Q: What does HSE06 give for the (100) surface of Be4CdTe5 (I-4m2) (4.1 Å film)?
A: The VBM depth below vacuum is 5.33 eV.

Q: What does HSE06 give for CaYIr4 (F-43m)?
A: The DOS within ~0.4 eV of E_F is 0.598 states/eV per atom.

Q: What does SevenNet-l3i5 (machine-learned potential) give for the point defect V(Mg)^{×} in CaMg4Ag2 (P42/mnm, tetragonal) (28-site supercell, all Δμ = 0 relative to the elemental phases)?
A: The formation energy E_f is 0.84 eV.

Task: estimate the r2SCAN+rVV10 result for the (311) surface of Cr (Im-3m) (11.5 Å film).
Answer: workfunction 4.19 eV
Experimentally, Cr (Im-3m) has a work function of 4.4 eV (Richardson-Dushman fit, thermionic emission).

Task: estimate the PBEsol result for CaMgNi2In4(010) surface (Amm2, orthorhombic) (thickness t = 6.3 Å).
Answer: surface energy per unit area 1.08 J/m^2

Task: estimate the LDA result for a neutral F vacancy (site 4 of 6) in Ag3SbF12 (P-1) (32-atom cell) (remark: doubtful).
Answer: total magnetization of the cell 0.281 μ_B and max. atomic spin moment m_s 0.057 μ_B

Q: What does PBEsol give for the point defect Ge(As)^{×} in Cs2GeAs2 (Ibam, orthorhombic) (30-atom host supercell)?
A: The total magnetization of the cell is 1 μ_B and the max. atomic spin moment m_s is 0.248 μ_B.

Task: estimate the optPBE-vdW result for Ag substituting for Cu in CuCr2O4 (I41/amd) (1 in 4).
Answer: DOS within ~0.4 eV of E_F 0.522 states/eV per atom, degree of spin polarisation around E_F 97.96 %, total magnetization of the cell 20 μ_B and max. atomic spin moment m_s 2.607 μ_B

Q: What does PBEsol+D3 give for Sr2TeH2 (I4/mmm, tetragonal) (remark: doubtful: it includes the strain energy of another functional's geometry)?
A: The E_form is -1.07 eV/atom.

Q: What does r2SCAN+rVV10 give for the point defect Ta(Ti) in ZrTiSnS6 (P3m1, trigonal) (1-in-4 replacement) (remark: doubtful)?
A: The total magnetization of the cell is 1 μ_B.

Q: What does mTASK give for CaAl2Se4(100) surface (I422, tetragonal) (thickness t = 14.9 Å)?
A: The theoretical band-gap energy is 4.74 eV.

Task: estimate the PBEsol result for Cu6Zn5Ge(001) surface (P2/m, monoclinic) (thickness t = 19.1 Å).
Answer: workfunction 4.79 eV

Q: What does r2SCAN give for the point defect I(Se) (site 3 of 3) in a sheet of VPtSe3Te (16.7% I substitution)?
A: The workfunction is 4.95 eV.

Q: What does PBEsol give for SrAuBiSe3 (P21/m, monoclinic)?
A: The minimum optical phonon frequency ω_min at the Γ point (imaginary modes negative) is 18.81 cm^-1.

Task: estimate the PET-MAD-S 1.6 (machine-learned potential) result for strontium hexafluorogermanate (R-3m, rhombohedral).
Answer: shear modulus (VRH average) 25.94 GPa, modulus of elasticity (Hill average) 68.84 GPa, elastic stiffness c11 94.32 GPa, elastic stiffness c12 59.71 GPa, elastic stiffness c13 36.32 GPa and elastic stiffness c33 146.1 GPa

Q: What does rVV10 give for an isolated sheet of YSiTe3 (P-31m, trigonal) (1 monolayer)?
A: The VBM depth below vacuum is 5.67 eV.

Q: What does PBEsol give for the point defect Pd(Co) (site 2 of 2) in TaMoCo4Pt2 (Amm2, orthorhombic) (1-in-16 replacement)?
A: The lattice parameter a is 4.221 Å, the b-axis length is 5.385 Å, the length of lattice vector c is 9.003 Å, the average bond length at the dopant site (12 nearest neighbors) is 2.655 Å and the ΔV/V (per-atom volumes) is 1.202 %.

Q: What does HSE06 give for Mg2YIn3(100) surface (Cmmm, orthorhombic) (thickness t = 4.5 Å) (remark: doubtful)?
A: The DOS within ~0.2 eV of E_F is 0.601 states/eV per atom.

Task: estimate the HSE06 result for a film with its surfaces parallel to the (10-10) planes of RbVBr3 (with a thickness of about 13 Å).
Answer: electron affinity (EA) 1.36 eV

Task: estimate the HSE06 result for Sc2RhGeSi (C2/m, monoclinic).
Answer: theoretical band-gap energy 0.00 eV

Q: What does HSE12s give for Ca2Ag6Zn(10-10) surface (P-3m1, trigonal) (thickness t = 10.1 Å) (remark: doubtful)?
A: The DOS within ~0.2 eV of E_F is 0.350 states/eV per atom.

Task: estimate the HSE06 result for the point defect H(O) (site 1 of 6) in Y4Zr3O12 (P-1, triclinic) (1-in-24 replacement).
Answer: substitution energy E_sub 5.73 eV

Q: What does HSEsol give for ZrNiGe(10-10) surface (P63mc, hexagonal) (thickness t = 7.1 Å)?
A: The workfunction is 4.71 eV.

Q: What does PBEsol give for LaAuZn2Ge (I4mm, tetragonal)?
A: The mean atomic volume is 19.6 Å³ per atom.

Task: estimate the PBEsol result for the point defect Ti(Al)^{×} (next to 2 Co and 6 Ni) in TiCoNi4Al4 (P1, triclinic) (30-atom host supercell).
Answer: DOS within ~0.4 eV of E_F 0.570 states/eV per atom

Task: estimate the HSE06 result for the point defect O(i)^{×} in KAlC2O6 (R-3, rhombohedral) (40-site supercell, all Δμ = 0 relative to the elemental phases) (remark: doubtful: it includes the strain energy of another functional's geometry).
Answer: formation energy E_f 2.42 eV

Q: What does PBEsol give for the point defect V(Hf)^{×} in HfZr2O (Pnna, orthorhombic) (32-site supercell, all Δμ = 0 relative to the elemental phases)?
A: The formation energy E_f is 2.89 eV.

Task: estimate the HSE06 result for the point defect Fe(Ni) (site 2 of 3) in Sr2Ni4Ga3Sn (C222, orthorhombic) (1-in-12 replacement).
Answer: DOS within ~0.4 eV of E_F 0.338 states/eV per atom, degree of spin polarisation around E_F 7.86 % and max. atomic spin moment m_s 2.935 μ_B

Task: estimate the r2SCAN+SOC result for the point defect N(i)^{×} in VPdNi4 (F-43m, cubic) (24-site supercell, all Δμ = 0 relative to the elemental phases) (remark: doubtful: it includes the strain energy of another functional's geometry).
Answer: formation energy E_f 0.90 eV

Task: estimate the LDA result for the point defect Sn(In) in Y3IrPdAgIn3 (P3, trigonal) (1-in-9 replacement) (remark: doubtful: it includes the strain energy of another functional's geometry).
Answer: substitution energy E_sub -0.32 eV

Q: What does LDA give for PtAg3 (C2/m, monoclinic)?
A: The DOS within ~0.2 eV of E_F is 0.354 states/eV per atom and the mean magnitude of the group velocity on the Fermi surface is 8.210 10⁵ m/s.

Q: What does PBEsol give for the (001) surface of AlSn4 (Ccce) (6.6 Å film)?
A: The DOS within ~0.2 eV of E_F is 0.571 states/eV per atom.